Simulation summary

Compound, Symmetry, Method, γ_surf [J/m²]
V5Al2C3(10-11) surface, "R-3m, rhombohedral", r²SCAN, 2.5